Computed values

At the r2SCAN level, monoclinic NaIn₂GaBr₄ (space group P2/m) shows a theoretical density of 4.115 g cm⁻³, an avg. NN distance rNN of 3.114 angstrom, a unit cell dimension a of 7.734 angstrom, a lattice constant b of 4.435 angstrom, a cell length c of 7.968 angstrom and a β angle of the conventional unit cell of 108.6 deg.

At the r2SCAN level, Sr2NiCu (space group R3m) shows a theoretical density of 4.125 g cm⁻³, an avg. NN distance rNN of 2.773 angstrom, a unit cell dimension a of 4.190 angstrom, a cell length c of 23.63 angstrom and a mean distance between the nickel site and the 3 closest atoms of 2.419 angstrom.

According to PBEsol, CrC2 (space group P6422) has a theoretical density of 6.041 g cm⁻³, an avg. NN distance rNN of 1.978 angstrom, a unit cell dimension a of 3.791 angstrom, a cell length c of 5.038 angstrom and a mean distance between the carbon site and the 10 closest atoms of 2.112 angstrom.

At the r2SCAN level, cubic MgZrFe₄ (space group F4̄3m) shows a theoretical density of 6.525 g cm⁻³, an avg. NN distance rNN of 2.612 angstrom, a unit cell dimension a of 7.013 angstrom and a mean distance between the zirconium site and the 16 closest atoms of 2.939 angstrom.

According to r2SCAN, orthorhombic La₂S₂Te (space group Immm) has a theoretical density of 4.307 g cm⁻³, an avg. NN distance rNN of 2.947 angstrom, a unit cell dimension a of 4.512 angstrom, a lattice constant b of 5.525 angstrom, a cell length c of 14.52 angstrom and a mean distance between the lanthanum site and the 6 closest atoms of 3.001 angstrom.

According to r2SCAN, rhombohedral CaYAsS (space group R3m) has a theoretical density of 4.032 g cm⁻³, an avg. NN distance rNN of 2.871 angstrom, a unit cell dimension a of 4.092 angstrom, a cell length c of 20.11 angstrom and a mean distance between the arsenic site and the 6 closest atoms of 2.885 angstrom.

At the PBEsol level, orthorhombic ZrTiHfN₃ (space group Imm2) shows a theoretical density of 9.117 g cm⁻³, an avg. NN distance rNN of 2.189 angstrom, a unit cell dimension a of 3.138 angstrom, a lattice constant b of 4.441 angstrom, a cell length c of 9.401 angstrom and a mean distance between the hafnium site and the 6 closest atoms of 2.216 angstrom.

When NaBr (NaCl structure, Fm-3m) is measured, the density is 3.2 g/cm³. At the r2SCAN level, tetragonal NaBr (sodium bromide) (space group P4₂/mnm) shows a theoretical density of 2.356 g cm⁻³, an avg. NN distance rNN of 2.816 angstrom and a Br–neighbour distance averaged over the 4 closest atoms of 2.834 angstrom.

When unstrained CdO (Fm-3m) is measured, the density is 8.15 g/cm³ (293 K, crystalline). According to r2SCAN, monteponite (cadmium oxide) (biaxial ε∥ = -1.2%, (001) plane) has a theoretical density of 8.279 g cm⁻³, an avg. NN distance rNN of 2.325 angstrom, a shortest O–X distance (X in the first shell) of 2.325 angstrom, a distance from oxygen to the furthest atom in its first coordination sphere of 2.383 angstrom and an out-of-plane strain ε⊥ for the (001) orientation of 1.269 %.

At the r²SCAN+D3(BJ) level, triclinic Zr₂S₄Br₃Cl (space group P1) shows a theoretical density of 3.776 g cm⁻³, an avg. NN distance rNN of 2.409 angstrom, a unit cell dimension a of 6.664 angstrom, a lattice constant b of 6.839 angstrom, a cell length c of 7.135 angstrom and a mean distance between the zirconium site and the 8 closest atoms of 2.666 angstrom.

At the r2SCAN level, trigonal SrMgAu₂Si₂ (space group P3̄m1) shows a theoretical density of 7.651 g cm⁻³, an avg. NN distance rNN of 2.701 angstrom, a unit cell dimension a of 4.332 angstrom, a cell length c of 7.505 angstrom and a mean distance between the gold site and the 7 closest atoms of 2.733 angstrom.

According to r2SCAN, hexagonal Nb₄B₂SnO (space group P6̄m2) has a theoretical density of 7.726 g cm⁻³, an avg. NN distance rNN of 2.340 angstrom, a unit cell dimension a of 3.234 angstrom, a cell length c of 12.53 angstrom and a mean distance between the oxygen site and the 6 closest atoms of 2.399 angstrom.

At the r2SCAN level, tetragonal AgBGeO₄ (space group I4̄) shows a theoretical density of 5.202 g cm⁻³, an avg. NN distance rNN of 1.647 angstrom, a unit cell dimension a of 4.789 angstrom, a cell length c of 7.107 angstrom and a mean distance between the boron site and the 4 closest atoms of 1.479 angstrom.

According to r2SCAN, orthorhombic Ga₃AlPBi₂As (space group Pmm2) has a theoretical density of 5.978 g cm⁻³, an avg. NN distance rNN of 2.518 angstrom, a unit cell dimension a of 4.194 angstrom, a lattice constant b of 8.395 angstrom, a cell length c of 5.995 angstrom and an As–neighbour distance averaged over the 4 closest atoms of 2.520 angstrom.

At the r2SCAN level, Zr6Ga2P (space group P-62m) shows a theoretical density of 6.614 g cm⁻³, an avg. NN distance rNN of 2.798 angstrom, a unit cell dimension a of 7.461 angstrom, a cell length c of 3.738 angstrom and a mean distance between the gallium site and the 9 closest atoms of 2.912 angstrom.

According to r2SCAN, orthorhombic Al₃In₂NAs₄ (space group Imm2) has a theoretical density of 4.739 g cm⁻³, an avg. NN distance rNN of 2.325 angstrom, a unit cell dimension a of 3.901 angstrom, a lattice constant b of 20.13 angstrom, a cell length c of 5.571 angstrom and a nearest-neighbor distance averaged over In atoms of 2.224 angstrom.

At the PBEsol level, monoclinic RhCu₂ (space group C2/m) shows a theoretical density of 10.43 g cm⁻³, an avg. NN distance rNN of 2.556 angstrom, a unit cell dimension a of 8.110 angstrom, a lattice constant b of 3.679 angstrom, a cell length c of 5.147 angstrom and a β angle of the conventional unit cell of 107.6 deg.

At the r2SCAN level, rhombohedral HfCuNi₃Zn (space group R3m) shows a theoretical density of 10.55 g cm⁻³, an avg. NN distance rNN of 2.487 angstrom, a unit cell dimension a of 4.789 angstrom, a cell length c of 11.50 angstrom and a mean distance between the nickel site and the 6 closest atoms of 2.384 angstrom.

According to r2SCAN, tetragonal Ba₂Sr₂Mg₄Si₃Ge (space group I4mm) has a theoretical density of 3.571 g cm⁻³, an avg. NN distance rNN of 3.004 angstrom, a unit cell dimension a of 6.505 angstrom, a cell length c of 15.47 angstrom, a Si–neighbour distance averaged over the 4 closest atoms of 2.804 angstrom and a Ge–neighbour distance averaged over the 4 closest atoms of 2.839 angstrom.

In experiments on BaBiO3 (orthorhombic), the density is 7.88 g/cm³. According to r2SCAN, rhombohedral BaBiO₃ (barium bismuthate) (space group R3) has a theoretical density of 7.205 g cm⁻³, an avg. NN distance rNN of 2.252 angstrom, a unit cell dimension a of 6.120 angstrom, a cell length c of 16.81 angstrom and a mean distance between the barium site and the 6 closest atoms of 2.717 angstrom.

According to r2SCAN, rhombohedral PbSi₃Ge₄ (space group R3m) has a theoretical density of 5.117 g cm⁻³, an avg. NN distance rNN of 2.433 angstrom, a unit cell dimension a of 4.039 angstrom, a cell length c of 40.11 angstrom and a mean distance between the lead site and the 4 closest atoms of 2.639 angstrom.

According to r2SCAN, orthorhombic W₂VSi₂Ge (space group Cmmm) has a theoretical density of 10.63 g cm⁻³, an avg. NN distance rNN of 2.509 angstrom, a unit cell dimension a of 3.286 angstrom, a lattice constant b of 4.469 angstrom, a cell length c of 11.64 angstrom and a mean distance between the tungsten site and the 12 closest atoms of 2.790 angstrom.

At the HSE06 level, triclinic CsRb₂K₃TeS₂Se₃ (space group P1) shows a theoretical density of 3.029 g cm⁻³, an avg. NN distance rNN of 2.882 angstrom, a unit cell dimension a of 8.212 angstrom, a lattice constant b of 8.272 angstrom, a cell length c of 8.268 angstrom and a Rb–neighbour distance averaged over the 12 closest atoms of 4.026 angstrom.

At the r2SCAN level, tetragonal Au₄Ag₂ZnCd (space group I4/mmm) (uniaxial strain ε = +3% along [110]) shows a theoretical density of 14.13 g cm⁻³, an avg. NN distance rNN of 2.844 angstrom, a shortest Zn–X distance (X in the first shell) of 2.824 angstrom, a distance from zinc to the furthest atom in its first coordination sphere of 3.058 angstrom and a mean transverse strain ε_trans of -1.319 %.

According to r²SCAN+rVV10, rhombohedral Ge₂Sb₂S₂Te₃ (space group R3m) has a theoretical density of 5.658 g cm⁻³, an avg. NN distance rNN of 2.784 angstrom, a unit cell dimension a of 4.058 angstrom, a cell length c of 51.59 angstrom and a mean first-shell distance ⟨R⟩ for the Sb site of 2.923 angstrom.

At the r2SCAN level, orthorhombic SrInAgSe₃ (space group Cmcm) shows a theoretical density of 6.053 g cm⁻³, an avg. NN distance rNN of 2.726 angstrom, a unit cell dimension a of 4.142 angstrom, a lattice constant b of 13.38 angstrom, a cell length c of 10.83 angstrom and a mean distance between the indium site and the 6 closest atoms of 2.855 angstrom.

In experiments on MnTe (P63mc), a = 4.48, c = 7.32 Å (wurtzite, 298 K). In experiments on MnTe (hexagonal, P63/mmc), the density is 6 g/cm³ (298 K). At the HSE06 level, wurtzite manganese telluride (remark: not the ground state) shows a theoretical density of 4.584 g cm⁻³, an avg. NN distance rNN of 2.778 angstrom, a unit cell dimension a of 4.544 angstrom, a cell length c of 7.394 angstrom and a mean distance between the manganese site and the 4 closest atoms of 2.780 angstrom.

At the r2SCAN level, monoclinic Al₂InGa₂As₅ (space group Cm) shows a theoretical density of 4.754 g cm⁻³, an avg. NN distance rNN of 2.470 angstrom, a unit cell dimension a of 21.17 angstrom, a lattice constant b of 4.070 angstrom, a cell length c of 5.754 angstrom and a β angle of the conventional unit cell of 105.8 deg.

At the PBEsol level, rhombohedral MgCrBr₆ (space group R3̄) shows a theoretical density of 4.645 g cm⁻³, an avg. NN distance rNN of 2.478 angstrom, a unit cell dimension a of 6.364 angstrom, a cell length c of 17.00 angstrom and a mean distance between the bromine site and the 2 closest atoms of 2.560 angstrom.

At the PBEsol level, monoclinic SnIn (space group C2/m) shows a theoretical density of 7.427 g cm⁻³, an avg. NN distance rNN of 3.289 angstrom, a unit cell dimension a of 5.791 angstrom, a lattice constant b of 3.370 angstrom, a cell length c of 5.650 angstrom and a β angle of the conventional unit cell of 108.7 deg.

According to r2SCAN, tetragonal BeCu₂PbTe₄ (space group I4̄) has a theoretical density of 6.361 g cm⁻³, an avg. NN distance rNN of 2.556 angstrom, a unit cell dimension a of 6.060 angstrom, a cell length c of 12.14 angstrom and a mean distance between the lead site and the 4 closest atoms of 2.914 angstrom.

At the r2SCAN level, tetragonal YInN₂ (space group I4̄2d) shows a theoretical density of 5.689 g cm⁻³, an avg. NN distance rNN of 2.207 angstrom, a unit cell dimension a of 5.119 angstrom, a cell length c of 10.33 angstrom and a mean distance between the indium site and the 4 closest atoms of 2.190 angstrom.